Ruddlesden-Popper-type Ca2ZrO4 (vanishing stress tensor) was studied in LDA (remark: not checked against measurements), where its energy relative to 1 perovskite CaZrO3 + 1 rock-salt CaO equals 286.6 meV per formula unit.